Computed values

CrB-type CaSi (space group Cmcm); r²SCAN; volumetric mass density: 2.39 g/cm^3; cohesive energy per atom: 3.98 eV per atom; DOS at EF: 0.368 per eV per atom [lab value: density 2.39 g/cm³]
TiTa3C4 (space group Pm-3m, #221); PBEsol; volumetric mass density: 12.38 g/cm^3; decomposition energy ΔEd (compound minus competing phases): 2 meV/atom; DOS at EF: 0.30 per eV per atom